Simulation summary

At the ωB97X-D3(BJ) level, gaseous MoCp2F2⁺ (doublet, cation of: bis(cyclopentadienyl)difluoromolybdenum) shows a θ_F-Mo-F of 85 °.